CoC2N2S2 (space group C2/m), at 0.5 GPa | r2SCAN+rVV10 (remark: without LO-TO splitting) | top optical phonon: 2175 cm⁻¹
Mg2C3 (space group C2/m), +3% biaxial strain parallel to (100) | hybrid DFT (HSE06) | calculated smallest direct gap: 2.636 eV | energy relative to the unstrained cell: 7.738 meV/atom | mean in-plane stress, positive in tension: 3.600 GPa
MoRu3Ge2 (space group P4/mmm) | PET-OMAD-S (machine-learned potential) | lowest optical phonon at the zone centre (negative if imaginary): 87.34 cm⁻¹
GaKGeS4 (space group I-4) | r2SCAN+D3(BJ) | static permittivity: 7
NbC (space group Cmcm) | hybrid DFT (HSE06) (remark: without LO-TO splitting) | top optical phonon: 606 cm⁻¹
HfY2O3 (space group I4/mmm) | HISS | volume: 13 Å³ per atom
CoIrTiGe (space group I-4m2), [001] axis strained uniaxially by +1% | DFT (r2SCAN) | lowest optical phonon at the zone centre (negative if imaginary): 120.4 cm⁻¹
AlTaMoC (space group P6_3mc) | DFT (r2SCAN) | volume: 14 Å³ per atom
Rh2CaC2 (space group Fddd) | r2SCAN+SOC | density of states within about 0.2 eV of the Fermi level: 0.437 states/eV per atom
ordered Sr0.5Ca0.5O (space group R-3m) | evGW@r2SCAN | calculated band gap: 6.3 eV
LiTa2 (space group P2_1/m) | hybrid DFT (HSE06) | bulk modulus: 83 GPa
Al5Rh4Ni (space group P4/m) | LAK | density of states within about 0.2 eV of the Fermi level: 0.365 states/eV per atom
HfTaCN (space group R3m) | r2SCAN-L | density of states within about 0.2 eV of the Fermi level: 0.303 states/eV per atom | mean Fermi velocity: 7.466 10⁵ m/s
ordered Hg0.5Zn0.5S (space group Cm) | Stillinger-Weber (force field) | bulk modulus: 76 GPa
SnGe2C (space group R3m) | DFT (LDA) | density of states within about 0.2 eV of the Fermi level: 0.043 states/eV per atom | shear modulus (Hill average): 67.90 GPa | Young's modulus (Hill average): 165.1 GPa | elastic constant C11: 198.0 GPa | elastic constant C12: 48.70 GPa | elastic constant C13: 37.14 GPa
Cu4PtNb (space group F-43m) | AM05 | calculated band gap: 0.0 eV